Computed values

PtPoO4 (P21212) / r2SCAN+rVV10 / ΔHf: -0.79 eV atom⁻¹
SnGe4Te5 (R3m) / r2SCAN+rVV10 / ΔHf: -0.08 eV atom⁻¹
NaLiS (P4/nmm) / DFT-HSE06 / ΔHf: -1.32 eV atom⁻¹
pyrite-type RuS2 (Pa-3) / DFT-PBE / ΔHf: -0.56 eV atom⁻¹ [expt.: formation enthalpy = -48.1 kcal/mol, or -0.695 eV/atom (298 K)]
HgMnBr4 (R-3m) / r2SCAN+rVV10 / ΔHf: -0.86 eV atom⁻¹
Sr2NiWO6 (I4/m) / DFT-r2SCAN / ΔHf: -2.64 eV atom⁻¹
Sc2Be3C3 (P63/mmc) / DFT-PBE / ΔHf: -0.42 eV atom⁻¹
NaTl2WF6 (Fm-3m) / DFT-r2SCAN / ΔHf: -2.32 eV atom⁻¹
Ba2PtH4 (I4/mmm) / DFT-r2SCAN / ΔHf: -0.70 eV atom⁻¹
Na2NiO2 (I4/mmm) / r2SCAN+rVV10 / ΔHf: -1.35 eV atom⁻¹
Na2GeN2 (Pbcn), spin-paired calculation / r2SCAN+rVV10 / ΔHf: -0.31 eV atom⁻¹
Th3IrPt2Al3 (P-62m) / DFT-r2SCAN / ΔHf: -1.12 eV atom⁻¹
LiBiSe2 (I41/amd) / DFT-r2SCAN / ΔHf: -0.79 eV atom⁻¹
ZnB2O4 (P21212) / DFT-PBE / ΔHf: -2.09 eV atom⁻¹
Li2GeO3 (Cmc21) / r2SCANh / ΔHf: -2.14 eV atom⁻¹
UTa5Si3 (Fmmm) / DFT-PBE / ΔHf: -0.50 eV atom⁻¹
Sr4Cr2Ru2O11 (I4mm) / DFT-r2SCAN / ΔHf: -2.35 eV atom⁻¹
Li2MgTa2O7 (P-1) / DFT-r2SCAN / ΔHf: -2.92 eV atom⁻¹
Hf2Br6Cl (C2) / r2SCAN+rVV10 / ΔHf: -1.60 eV atom⁻¹
Li2FeTeO6 (P1) / r2SCAN+U / ΔHf: -1.60 eV atom⁻¹
CsCl-type PbS / r2SCANh / ΔHf: -0.39 eV atom⁻¹ [expt.: PbS (galena, Fm-3m): formation enthalpy = -24 kcal/mol (298 K)]
Ag5Sn2Cl9 (I4/mmm) / DFT-r2SCAN / ΔHf: -0.74 eV atom⁻¹
Zr4Ni5Sn4 (P-43m) / DFT-PBE / ΔHf: -0.60 eV atom⁻¹
CsTlIn2Te4 (I422) / HSEsol / ΔHf: -0.63 eV atom⁻¹